* Ti2VFe3 (P-3m1, trigonal): rSCAN (remark: doubtful) net magnetic moment μ 0.29 Bohr magnetons per atom
* SiGe(11-20) surface (R-3m, rhombohedral), 5.9 Å film with H-terminated surfaces: HSE06@PBE IP 5.09 eV
* W2MoCrN4 (Cm, monoclinic), carbon dopant on a nitrogen site (C_N) (next to 3 Cr and 3 W), 1 of 12 replaced: optB88-vdW (remark: doubtful: it includes the strain energy of another functional's geometry) energy of substitution 0.83 eV
* Al5Ga3Te4Se4, freestanding sheet: HSE06@PBE (remark: doubtful) IP 5.46 eV
* NiCuAl (I4mm, tetragonal): DFT-PBEsol formation energy -0.35 eV/atom
* Cu2Al3 (Immm, orthorhombic), neutral copper vacancy (V_Cu), 35-atom supercell, Al-rich conditions: PBE+D4 (remark: doubtful: it includes the strain energy of another functional's geometry) ΔEf 0.66 eV
* scheelite-type PWO(0 0 1) surface (I4_1/a, tetragonal), film thickness 9.2 Å: DFT-PBE average nearest-neighbor distance 1.929 Å, slab thickness between the outermost nuclei 7.928 Å, smallest interatomic separation 1.767 Å
* Tl2AlInSe4(1 0 0) surface (I-42m, tetragonal), film thickness 8.0 Å: rev-vdW-DF2 electron affinity 4.99 eV
* RhCoAl2 (P4/mmm), (110) surface, 6.2 Å film: MACE-MPA-0 (machine-learned potential) surface energy 1.95 J/m²
* chalcopyrite cadmium germanium arsenide(1 1 0) surface, film thickness 4.2 Å: DFT (LDA) (remark: doubtful: it includes the strain energy of another functional's geometry) surface energy 0.58 J/m²
* GeSb2Se2Te2, As substituting for Te (site 1 of 2) in a sheet, 1 in 8: rVV10 lattice parameter a 4.142 Å, thickness between the outermost atoms 11.05 Å, average distance from the dopant site to its 3 nearest neighbors 2.783 Å, change in the in-plane area per atom -1.807 %
* Zn5S3SeTe (Imm2, orthorhombic): Stillinger-Weber (force field) G_Hill 31.49 GPa, isotropic Young's modulus in the Voigt–Reuss–Hill (VRH) scheme 84.53 GPa
* Cd2PI (P3m1), (11-20) surface, 4.3 Å film: PBEsol+D3 electron affinity 3.44 eV
* TiWN2 (Pmm2), neutral Ti-on-W antisite, 32-atom cell: DFT (r2SCAN) (remark: doubtful: the moment doesn't fit the electron count, so bands are partly filled on this k-mesh) total spin moment per cell 1.022 Bohr magnetons, highest spin moment of any atom 0.203 Bohr magnetons
* VSnS3Se (Cm, monoclinic): SevenNet-l3i5 (machine-learned potential) (remark: doubtful: it includes the strain energy of another functional's geometry) formation energy -0.50 eV/atom
* Zr5CuSn3 (P6_3/mcm, hexagonal), neutral copper self-interstitial (Cu_i), 36-atom cell, μi = μi(pure element): DFT (LDA) (remark: doubtful: it includes the strain energy of another functional's geometry) ΔEf 1.42 eV
* Sn2ZrPtS4Se4, neutral tin antisite on the selenium site (Sn_Se) (next to 1 Pt and 2 Sn) in a sheet, supercell of 36 atoms: hybrid DFT (HSE06) computed largest energy gap near the Fermi level 1.002 eV, computed electronic gap between occupied and empty levels 1.002 eV
* zinc-blende GaN (F-43m), (110) surface, 11.1 Å film: DFT (LDA) IP 5.94 eV; vs lab value: GaN (P63mc): ionisation energy = 7.5 eV (p-type; sum of electron affinity and band gap)
* RuGe2, (111) film, about 14 Å thick, with Ir for the outermost Ge: DFT-PBE work function Φ 5.58 eV
* rhombohedral Sb (R-3m), (0001) surface, 14.7 Å film: DFT-PBE (remark: doubtful: it includes the strain energy of another functional's geometry) surface energy 0.17 J/m²
* B20 NiSi (P213), (001) surface, 6.7 Å film: DFT-PBE density of states within about 0.2 eV of the Fermi energy 0.380 states/eV per atom
* tetragonal γ-lithium aluminum oxide(0 0 1) surface, film thickness 9.4 Å: rSCAN (remark: doubtful: it includes the strain energy of another functional's geometry) surface energy 1.82 J/m²
* TaTe2 (tantalum ditelluride) (P6_3/mmc, hexagonal), freestanding sheet, 3 monolayers: DFT-PBE density of states within about 0.2 eV of the Fermi energy 0.829 states/eV per atom
* LiMnAsO4 (lithium manganese arsenate) (I-4, tetragonal), (1 0 0) facet, film thickness 12.4 Å: DFT-PBE net magnetic moment μ 0.71 Bohr magnetons per atom
* Si8GeCSn6 (Cm): AM05 volume per atom 24.0 Å3/atom
* H8AsPF2 (Cm, monoclinic): SevenNet-l3i5+D3(BJ) (machine-learned potential) mixing enthalpy with respect to P63mc H4PF and P63mc H4AsF -0.365 meV/atom
* MoB2 (molybdenum diboride) (P6_3/mmc, hexagonal), (10-10) facet, film thickness 10.1 Å: DFT-PBE work function Φ 4.37 eV
* Sn2S3Te (P3m1, trigonal), neutral tellurium antisite on the tin site (Te_Sn) (next to 6 S), supercell of 24 atoms: r²SCAN+D3(BJ) density of states within about 0.4 eV of the Fermi energy 0.199 states/eV per atom
* AgNO2 (silver nitrite) (Imm2, orthorhombic), freestanding sheet, 2 monolayers: r²SCAN+D3(BJ) electron affinity 5.27 eV
* BAlNP (R3m), (11-20) surface, 7.9 Å film: PET-MAD-S 1.6 (machine-learned potential) surface energy 1.55 J/m²
* TiVC2 (P4/mmm, tetragonal): DFT (r2SCAN) volume per atom 9.5 Å3/atom
* B2 iron rhodium(1 1 0) surface (Pm-3m, cubic), film thickness 8.5 Å: DFT-PBE work function Φ 4.80 eV